DFT results

crystal; symmetry; system; theory; remark; isotropic ¹³C hyperfine coupling constant [MHz]; ¹³C anisotropic hyperfine parameter b (A∥ = a + 2b) [MHz]; spin density integrated over the atom's Voronoi cell [electrons]
4H-SiC; P63mc; interstitial Si, 4H polytype, charge -1, spin 1/2, about C1 symmetry, nucleus: C with 4 Si at 1.87 to 1.92 Å, 2.66 Å from the atom with the most spin; PBEsol on HSE06 geometries; this charge is never the stable one; 24.6; 3.36; 0.044